- PbGe3O8 (C2/m, #12), +0.8% [010] uniaxial strain: GGA-PBEsol (remark: doubtful: the gap is so narrow that the bands may be inverted) mean electron mass 0.15 electron masses
- C4Cl3CoO4Ge (R3), at 1.5 GPa: HSE06+D3(BJ) mean electron mass 1.88 electron masses